Relaxed structures from a DFT study of interstitial Zn at the Al core of the 30° Shockley partial in AlAs (F-43m)

They can include metastable forms and reference structures, such as a clean host or a free molecule. Learned potentials proposed many of the starting structures, and made any amorphous part.

The defect in the dipole's cell (Al288As288Zn), relaxed in r2SCAN:
577
Lattice="21.4726 -19.6914 0.9582 20.3661 19.6914 -0.876 0 0 16.0645" pbc="T T T"
As 12.512 9.413 -0.379
Al 14.848 10.222 -0.256
Al 28.77 10.239 -0.309
As 17.216 6.137 -0.208
As 24.185 6.131 -0.175
Al 19.539 6.948 -0.174
Al 26.494 6.95 -0.229
As 19.514 9.406 -0.187
As 26.466 9.403 -0.232
Al 21.834 10.222 -0.18
As 14.876 12.689 -0.23
Al 17.211 13.5 -0.152
Al 24.153 13.499 -0.172
Al 24.252 3.677 -0.118
As 21.837 12.68 -0.143
As 17.274 15.961 -0.06
As 24.173 15.957 -0.093
Al 15.235 0.408 0.026
Al 22.072 0.398 0.025
Al 19.608 16.8 -0.037
As 12.99 -0.468 0.095
Al 26.901 -2.873 0.226
Al 13.017 -2.93 0.27
As 29.339 -6.956 0.383
As 31.686 -3.606 0.376
Al 10.749 -6.311 0.465
Al 31.669 -6.1 0.474
As 10.781 -3.901 0.469
As 8.404 -7.014 0.599
Al 6.11 -2.901 0.723
Al 34.043 -2.856 0.815
As 6.151 -0.431 0.883
Al 3.912 0.439 0.971
As 41.263 -0.427 1.072
Al 38.978 0.413 1.135
As 34.231 -0.394 1.233
As 4.235 2.885 1.213
Al 6.602 3.676 1.286
As 6.654 6.141 1.378
Al 34.564 3.756 1.481
As 34.587 6.198 1.515
As 32.244 3.032 1.649
Al 9.001 6.929 1.552
Al 11.346 10.257 1.607
As 11.441 2.814 1.657
As 13.706 6.134 1.705
Al 29.948 7.015 1.663
As 29.939 9.454 1.68
As 9.599 -0.621 1.766
Al 13.764 3.672 1.779
Al 27.715 3.685 1.831
As 20.708 6.132 1.841
As 27.661 6.142 1.772
Al 16.037 6.949 1.787
Al 23.023 6.949 1.833
As 16.022 9.411 1.764
As 22.994 9.405 1.824
Al 18.351 10.224 1.82
Al 25.309 10.221 1.785
As 25.303 12.675 1.819
As 30.08 -0.437 1.93
As 18.461 2.859 1.887
As 25.418 2.856 1.894
Al 20.774 3.676 1.9
As 18.366 12.684 1.857
Al 20.69 13.505 1.876
Al 23.06 16.802 1.941
As 23.253 -0.426 2.039
Al 11.795 0.394 2.028
Al 18.618 0.406 2.043
Al 25.552 0.401 2.009
As 20.739 15.965 1.962
As 16.325 -0.421 2.079
As 18.756 -16.817 2.211
Al 21.076 -15.986 2.174
As 21.142 -13.526 2.249
As 21.08 -3.695 2.18
Al 16.444 -2.877 2.201
Al 23.394 -2.88 2.184
Al 16.533 -12.688 2.309
Al 23.468 -12.708 2.259
As 16.533 -10.236 2.334
As 23.491 -10.247 2.284
Al 18.847 -9.422 2.287
Al 25.819 -9.435 2.329
As 18.824 -6.967 2.269
As 25.811 -6.973 2.298
Al 14.188 -6.172 2.343
Al 21.139 -6.152 2.251
As 14.151 -3.717 2.293
As 28.096 -3.693 2.273
Al 30.419 -2.849 2.32
Al 28.139 -6.155 2.368
Al 9.575 -3.023 2.402
Al 32.207 0.67 2.376
As 30.495 -10.281 2.466
Al 11.9 -9.461 2.461
As 11.892 -7.022 2.486
As 32.839 -6.95 2.513
Al 7.247 -6.201 2.621
Al 35.183 -6.165 2.725
As 7.259 -3.753 2.682
As 35.238 -3.696 2.814
Al 7.504 0.397 2.777
Al 37.597 -2.893 2.912
As 2.821 -0.425 2.976
Al 0.541 0.419 3.035
As 37.818 -0.436 3.119
Al 35.538 0.396 3.252
As 7.824 2.817 3.278
As 35.668 2.866 3.454
Al 33.434 7.001 3.546
Al 10.197 3.589 3.606
As 10.182 6.076 3.585
As 12.514 9.415 3.638
Al 31.124 3.835 3.702
As 31.102 6.261 3.665
Al 12.511 6.935 3.691
Al 28.778 10.252 3.704
As 14.952 2.856 3.824
As 28.88 2.858 3.829
As 17.214 6.134 3.809
As 24.19 6.135 3.839
Al 19.538 6.948 3.843
Al 26.498 6.961 3.784
As 19.517 9.407 3.829
As 26.472 9.415 3.783
Al 14.848 10.23 3.761
Al 21.838 10.227 3.836
As 14.87 12.699 3.787
Al 24.168 13.511 3.844
As 21.946 2.856 3.918
Al 17.277 3.675 3.877
Al 24.25 3.678 3.895
As 21.849 12.686 3.872
Al 17.206 13.506 3.867
As 24.218 15.972 3.917
As 26.684 -0.427 4.047
Al 22.087 0.401 4.035
Al 28.979 0.384 3.978
As 17.261 15.968 3.962
Al 19.596 16.8 3.983
As 12.807 -0.436 4.127
As 19.791 -0.421 4.054
Al 15.114 0.405 4.052
As 22.219 -16.812 4.174
Al 17.612 -15.989 4.236
Al 24.555 -15.985 4.187
As 17.606 -3.697 4.213
As 24.574 -3.701 4.214
Al 19.91 -2.876 4.178
Al 26.893 -2.875 4.249
As 17.67 -13.527 4.303
As 24.627 -13.524 4.268
Al 19.988 -12.705 4.266
Al 26.964 -12.717 4.336
As 20.002 -10.245 4.293
As 26.996 -10.248 4.349
Al 22.324 -9.429 4.289
As 15.354 -6.974 4.343
As 22.307 -6.97 4.268
Al 17.661 -6.152 4.278
Al 24.63 -6.159 4.292
Al 12.965 -2.891 4.283
As 13.069 -10.252 4.447
Al 15.376 -9.425 4.354
As 29.344 -6.953 4.399
As 31.705 -3.597 4.388
Al 29.331 -9.433 4.452
Al 10.706 -6.168 4.478
Al 31.674 -6.091 4.489
As 10.669 -3.702 4.478
As 8.4 -6.992 4.615
Al 6.174 -2.888 4.736
Al 34.082 -2.863 4.83
As 6.385 -0.425 4.833
Al 4.07 0.411 4.945
Al 32.273 0.667 4.97
As 41.215 -0.427 5.103
Al 38.927 0.412 5.172
As 4.263 2.87 5.219
As 34.413 -0.448 5.264
Al 6.623 3.66 5.287
As 6.665 6.131 5.381
Al 34.572 3.765 5.486
As 34.595 6.206 5.534
Al 9.007 6.924 5.564
Al 11.346 10.258 5.623
As 11.416 2.805 5.686
As 32.282 3.006 5.666
As 13.701 6.126 5.724
Al 29.944 7.026 5.692
As 29.936 9.465 5.701
Al 13.745 3.659 5.803
Al 27.703 3.692 5.822
As 27.657 6.149 5.785
Al 16.032 6.946 5.803
Al 23.024 6.948 5.847
As 16.022 9.409 5.777
As 22.994 9.404 5.84
Al 18.351 10.223 5.834
Al 25.308 10.221 5.802
As 25.301 12.673 5.839
As 18.461 2.86 5.903
As 25.408 2.858 5.907
Al 20.775 3.675 5.917
As 20.709 6.131 5.857
As 18.37 12.684 5.868
Al 20.695 13.508 5.887
Al 23.076 16.808 5.945
As 30.261 -0.375 5.971
Al 18.612 0.405 6.038
Al 25.522 0.402 6.036
As 20.752 15.968 5.969
As 16.318 -0.42 6.057
As 23.23 -0.428 6.065
Al 11.648 0.381 6.145
As 18.747 -16.817 6.23
Al 21.069 -15.986 6.192
As 21.075 -3.695 6.202
Al 16.428 -2.875 6.207
Al 23.388 -2.881 6.202
As 21.141 -13.526 6.266
Al 16.537 -12.682 6.327
Al 23.466 -12.704 6.276
As 23.493 -10.242 6.3
Al 18.848 -9.419 6.306
Al 25.823 -9.43 6.346
As 18.821 -6.964 6.29
As 25.82 -6.966 6.313
Al 14.181 -6.161 6.35
Al 21.137 -6.152 6.27
As 14.132 -3.707 6.286
As 28.12 -3.674 6.285
Al 30.446 -2.811 6.326
As 16.534 -10.231 6.355
Al 28.149 -6.142 6.383
As 30.497 -10.285 6.481
Al 11.894 -9.444 6.455
As 11.881 -7.002 6.455
As 32.837 -6.951 6.53
Al 7.243 -6.197 6.647
Al 9.554 -2.969 6.576
As 7.247 -3.757 6.727
Al 35.18 -6.166 6.752
As 35.229 -3.701 6.854
Al 37.584 -2.885 6.939
As 9.592 -0.589 6.937
As 2.871 -0.417 6.934
Al 7.43 0.411 6.95
Al 0.579 0.416 7.013
As 37.769 -0.425 7.174
Al 35.48 0.438 7.303
As 7.789 2.845 7.312
As 35.667 2.893 7.476
Al 10.173 3.587 7.629
As 10.177 6.076 7.605
Al 33.427 7.011 7.558
Al 31.109 3.774 7.672
As 31.11 6.218 7.672
Al 12.506 6.935 7.707
As 12.513 9.414 7.654
Al 28.769 10.251 7.722
As 14.961 2.854 7.84
As 28.849 2.886 7.833
As 17.216 6.138 7.824
Al 26.494 6.954 7.802
As 19.516 9.408 7.845
As 26.467 9.407 7.8
Al 14.85 10.223 7.776
As 14.878 12.689 7.802
Al 29.011 0.439 7.919
As 21.943 2.854 7.937
Al 17.276 3.68 7.891
Al 24.249 3.677 7.912
As 24.185 6.132 7.857
Al 19.539 6.949 7.858
Al 21.836 10.225 7.852
As 21.842 12.684 7.888
Al 17.213 13.504 7.879
Al 24.159 13.508 7.86
As 24.193 15.966 7.938
As 26.72 -0.417 8.035
As 17.278 15.965 7.969
Al 19.614 16.801 7.993
As 12.93 -0.441 8.124
As 19.758 -0.419 8.075
Al 15.188 0.402 8.067
Al 22.062 0.398 8.057
As 22.23 -16.814 8.182
Al 24.566 -15.99 8.191
As 17.587 -3.691 8.228
As 24.582 -3.696 8.226
Al 19.895 -2.874 8.195
Al 17.614 -15.985 8.257
As 17.674 -13.525 8.321
As 24.632 -13.528 8.277
Al 19.99 -12.704 8.283
Al 26.971 -12.727 8.343
As 20.007 -10.244 8.308
Al 22.327 -9.428 8.305
As 22.312 -6.969 8.282
Al 24.634 -6.155 8.306
Al 17.649 -6.147 8.294
Al 12.979 -2.898 8.303
Al 26.902 -2.868 8.255
As 26.997 -10.256 8.361
Al 15.365 -9.418 8.369
As 15.337 -6.965 8.359
As 29.341 -6.958 8.415
As 31.691 -3.605 8.405
As 13.051 -10.231 8.46
Al 29.331 -9.438 8.466
Al 10.739 -6.256 8.502
Al 31.669 -6.095 8.506
As 10.737 -3.846 8.51
As 8.404 -7.003 8.632
Al 6.134 -2.876 8.757
Al 34.047 -2.836 8.854
As 6.213 -0.411 8.916
Al 3.959 0.428 8.991
As 41.274 -0.426 9.102
Al 38.981 0.409 9.163
As 4.24 2.88 9.243
As 34.222 -0.387 9.253
Al 6.604 3.672 9.312
As 6.656 6.139 9.408
Al 34.553 3.756 9.508
As 34.588 6.2 9.544
Al 9.003 6.924 9.581
Al 11.346 10.256 9.639
As 11.43 2.807 9.695
As 32.241 3.027 9.666
As 13.704 6.13 9.738
Al 29.949 7.019 9.69
As 29.938 9.459 9.711
Al 13.748 3.665 9.812
As 27.66 6.148 9.804
Al 16.034 6.947 9.819
As 16.022 9.409 9.796
Al 25.306 10.221 9.817
As 18.455 2.858 9.92
As 25.414 2.858 9.925
Al 20.77 3.674 9.934
Al 27.71 3.691 9.856
As 20.706 6.131 9.874
Al 23.021 6.948 9.865
As 22.993 9.404 9.856
Al 18.35 10.224 9.851
As 18.368 12.685 9.888
As 25.3 12.674 9.852
Al 20.693 13.507 9.906
As 9.537 -0.599 10.042
As 30.083 -0.436 9.95
Al 25.549 0.403 10.033
As 20.746 15.967 9.993
Al 23.07 16.805 9.97
As 16.299 -0.417 10.119
As 23.25 -0.426 10.068
Al 11.713 0.376 10.09
Al 18.598 0.405 10.077
As 18.76 -16.82 10.242
Al 21.079 -15.989 10.204
As 21.078 -3.695 10.209
Al 16.425 -2.873 10.235
Al 23.393 -2.88 10.213
As 21.145 -13.529 10.281
Al 16.532 -12.687 10.34
Al 23.471 -12.711 10.289
As 23.492 -10.249 10.315
Al 18.847 -9.421 10.317
As 18.823 -6.966 10.298
As 25.812 -6.975 10.328
Al 21.138 -6.151 10.281
As 14.127 -3.7 10.324
As 28.096 -3.694 10.303
Al 30.416 -2.845 10.34
Al 32.218 0.667 10.263
As 16.533 -10.235 10.363
Al 25.821 -9.438 10.358
Al 14.176 -6.155 10.377
Al 28.139 -6.156 10.398
As 30.496 -10.284 10.499
Al 11.894 -9.441 10.494
As 11.878 -6.998 10.522
As 32.841 -6.952 10.544
Al 9.555 -2.963 10.487
Al 7.242 -6.197 10.655
As 7.252 -3.756 10.724
Al 35.185 -6.169 10.758
As 35.242 -3.704 10.844
Al 37.599 -2.894 10.942
Al 7.517 0.398 10.895
As 2.849 -0.422 11.004
As 37.818 -0.437 11.149
Al 0.561 0.415 11.062
Al 35.526 0.374 11.24
As 7.8 2.834 11.323
As 35.667 2.852 11.474
Al 10.174 3.58 11.633
As 10.179 6.07 11.622
Al 33.434 7 11.57
Al 31.124 3.837 11.687
As 31.101 6.263 11.696
Al 12.507 6.931 11.722
As 12.512 9.411 11.671
Al 28.778 10.25 11.735
As 17.21 6.13 11.842
Al 26.497 6.961 11.816
As 26.471 9.414 11.815
Al 14.847 10.225 11.793
As 14.871 12.693 11.819
As 14.943 2.849 11.858
As 28.879 2.868 11.856
Al 17.269 3.67 11.91
Al 24.249 3.679 11.926
As 24.189 6.134 11.871
Al 19.534 6.945 11.875
As 19.515 9.405 11.861
Al 21.836 10.224 11.868
As 21.846 12.684 11.904
Al 17.206 13.502 11.897
Al 24.164 13.508 11.876
Al 28.966 0.399 11.963
As 21.946 2.855 11.95
As 17.263 15.964 11.991
As 24.21 15.97 11.956
Al 19.597 16.799 12.012
As 19.792 -0.422 12.079
As 26.68 -0.426 12.077
Al 15.093 0.398 12.107
Al 22.087 0.4 12.063
As 22.223 -16.814 12.206
Al 24.558 -15.987 12.214
As 17.605 -3.699 12.238
As 24.575 -3.701 12.244
Al 19.909 -2.877 12.207
As 12.775 -0.432 12.204
Al 17.607 -15.994 12.263
As 17.67 -13.531 12.332
As 24.628 -13.526 12.3
Al 19.988 -12.708 12.295
As 20.003 -10.247 12.322
Al 22.324 -9.43 12.319
As 22.307 -6.971 12.297
Al 17.661 -6.153 12.307
Al 24.631 -6.16 12.322
Al 12.956 -2.884 12.33
Al 26.894 -2.875 12.276
Al 26.965 -12.716 12.363
As 26.996 -10.247 12.38
Al 15.376 -9.426 12.382
As 15.354 -6.975 12.367
As 29.344 -6.953 12.43
As 31.705 -3.598 12.413
As 13.07 -10.253 12.471
Al 29.332 -9.434 12.482
Al 10.701 -6.162 12.531
Al 31.674 -6.094 12.518
As 8.398 -6.996 12.647
As 10.659 -3.695 12.55
Al 6.167 -2.898 12.769
Al 34.082 -2.869 12.854
As 6.365 -0.433 12.913
Al 32.282 0.666 12.858
Al 4.058 0.414 13.003
As 41.22 -0.427 13.127
Al 38.931 0.411 13.192
As 34.416 -0.448 13.29
As 4.256 2.874 13.256
Al 6.609 3.679 13.318
As 6.659 6.144 13.419
Al 34.582 3.755 13.505
As 34.593 6.197 13.56
Al 9.004 6.928 13.593
As 11.39 2.78 13.728
As 32.276 3.01 13.681
Al 29.943 7.023 13.72
As 29.937 9.46 13.732
Al 11.346 10.257 13.654
Al 13.733 3.642 13.834
As 13.692 6.112 13.757
As 27.656 6.147 13.818
Al 16.026 6.937 13.835
As 16.017 9.402 13.811
Al 25.306 10.216 13.834
As 18.464 2.858 13.933
As 25.409 2.858 13.94
Al 20.777 3.674 13.948
Al 27.704 3.691 13.853
As 20.708 6.131 13.889
Al 23.023 6.946 13.879
As 22.992 9.402 13.872
Al 18.347 10.218 13.866
As 18.366 12.679 13.901
As 25.296 12.668 13.872
Al 20.691 13.504 13.92
As 30.252 -0.386 13.98
As 20.742 15.965 14.002
Al 23.063 16.806 13.978
As 16.339 -0.427 14.083
As 23.231 -0.429 14.094
Al 18.628 0.404 14.068
Al 25.521 0.403 14.065
Al 21.068 -15.987 14.222
As 21.077 -3.697 14.23
Al 16.442 -2.882 14.238
Al 23.39 -2.882 14.232
As 18.745 -16.819 14.259
As 21.14 -13.526 14.297
Al 23.466 -12.704 14.306
As 23.492 -10.242 14.331
Al 18.848 -9.423 14.335
As 18.823 -6.967 14.318
As 25.819 -6.965 14.345
Al 21.138 -6.154 14.3
As 14.148 -3.721 14.311
As 28.118 -3.672 14.316
Al 11.65 0.37 14.267
Al 16.536 -12.688 14.354
As 16.534 -10.236 14.382
Al 25.822 -9.43 14.377
Al 14.19 -6.174 14.38
Al 28.149 -6.142 14.413
Al 30.449 -2.833 14.355
As 30.496 -10.282 14.514
Al 11.899 -9.462 14.484
As 11.892 -7.025 14.483
As 32.837 -6.951 14.561
Al 7.239 -6.216 14.678
Al 9.543 -3.019 14.661
Al 35.181 -6.17 14.782
As 7.233 -3.773 14.765
As 35.231 -3.703 14.881
Al 37.589 -2.893 14.969
As 2.846 -0.419 14.976
Al 0.56 0.418 15.047
Al 7.356 0.429 15.017
As 37.787 -0.434 15.204
As 9.536 -0.613 15.281
Al 35.507 0.427 15.32
As 7.776 2.853 15.346
As 35.663 2.884 15.506
As 10.171 6.081 15.638
Al 33.434 7.003 15.587
Zn 32.245 0.777 15.662
Al 10.166 3.597 15.664
Al 31.106 3.788 15.71
As 31.112 6.225 15.703
Al 12.505 6.934 15.739
As 14.965 2.853 15.869
As 28.854 2.879 15.865
Al 17.283 3.681 15.921
Al 29.001 0.43 15.96
As 21.946 2.853 15.969
As 19.771 -0.421 16.104
As 26.714 -0.422 16.066
As 22.223 -16.812 16.216
Al 24.558 -15.986 16.225
Al 19.904 -2.876 16.226
Al 17.614 -15.987 16.287
As 24.628 -13.525 16.311
Al 19.988 -12.705 16.314
As 20.005 -10.246 16.34
Al 22.326 -9.429 16.337
As 22.311 -6.969 16.314
Al 17.656 -6.153 16.325
Al 24.634 -6.156 16.338
As 17.598 -3.697 16.258
As 24.581 -3.697 16.259
As 17.67 -13.527 16.352
Al 26.966 -12.721 16.38
As 26.995 -10.252 16.396
Al 15.37 -9.427 16.4
As 15.347 -6.974 16.389
As 13.058 -10.243 16.49
Al 29.329 -9.436 16.498
